calcite-type CrBO$_{3}$, at T = 300 K by r²SCAN+U -> heat-carrier mean free path (median) 74 nm, median group velocity of heat-carrying phonons 5.0 km s⁻¹, median lifetime of heat-carrying phonons 15 ps
Cs$_{2}$IrBr$_{4}$Cl$_{2}$ (space group #139) by r²SCAN+rVV10 -> lattice vibrational free energy at 50 K 20 meV atom⁻¹, lattice vibrational free energy at 100 K 12 meV atom⁻¹, lattice vibrational free energy at 200 K -18 meV atom⁻¹, lattice vibrational free energy at 298 K -59 meV atom⁻¹, lattice vibrational free energy at 600 K -229 meV atom⁻¹, lattice vibrational free energy at 1000 K -515 meV atom⁻¹
SrRu$_{2}$O$_{8}$ (space group #148) by DFT-r2SCAN (remark: without LO-TO splitting) -> highest Γ-point phonon frequency 921 cm-1
Cd$_{3}$Te$_{2}$S (space group #156), electron carriers by r²SCAN+SOC (remark: The undoped crystal's own electrons and holes change the coefficient by 10 μV/K or more up to 10¹⁸ per cm³ at 600 K and up to 10¹⁹ at 900 K, and the second set's often at heavier doping and lower temperature too. Those values hang on the gap, and on giving electrons and holes the same relaxation time. r2SCAN usually makes a gap too narrow. HSE06 gives these bands a gap of 0.70 eV) -> thermoelectric power at 600 K and a carrier density of 1e+18 cm⁻³ -274 μV/K, thermoelectric power at 600 K and a carrier density of 1e+19 cm⁻³ -143 μV/K, thermoelectric power at 600 K and a carrier density of 1e+20 cm⁻³ -52 μV/K
KLiTe (space group #129), electron carriers by r²SCAN+SOC -> thermoelectric power at 300 K and a carrier density of 1e+18 cm⁻³ -326 μV/K, thermoelectric power at 300 K and a carrier density of 1e+19 cm⁻³ -146 μV/K, thermoelectric power at 300 K and a carrier density of 1e+20 cm⁻³ -41 μV/K
Sn$_{4}$P$_{3}$ (space group #166) by PBEsol+SOC -> SC gap 0.073 meV, λ$_{L}$ 47 nm, superconducting coherence length 1800 nm, Sommerfeld constant γ including the electron-phonon factor (1 + λ) 6.7 mJ/(K² mol of formula units), N_↑(E$_{F}$) + N_↓(E$_{F}$) 0.29 per eV per atom, intraband plasma frequency Ω$_{p}$ 5.0 eV
BiCuSF$_{2}$ (space group #63), free holes by HSE06+SOC -> maximum power factor divided by relaxation time at 300 K 8.7 ×10¹⁰ W/(m K² s), maximum power factor divided by relaxation time at 600 K 25 ×10¹⁰ W/(m K² s), maximum power factor divided by relaxation time at 900 K 38 ×10¹⁰ W/(m K² s)
spinel CdRh$_{2}$O$_{4}$ by DFT-r2SCAN -> ω$_{max}$ 629 cm-1, average phonon wavenumber 374 cm-1, θ$_{D}$ (from mean phonon frequency) 717 K, largest gap in the phonon spectrum 54 cm-1, zero-point energy correction 69.5 meV atom⁻¹, heat capacity per unit mass at constant volume and 298 K 0.341 J/(g K)